Calculated properties

Q: What does RPBE give for P substituting for Si at the Σ3 (111)[1-10] symmetric tilt grain boundary in fluorite NiSi2 (one solute atom per 0.88 nm²) (remark: not checked against measurements)?
A: The segregation energy at the most stable site, relative to a substitutional site in bulk NiSi2 (negative = favorable segregation) is -0.74 eV.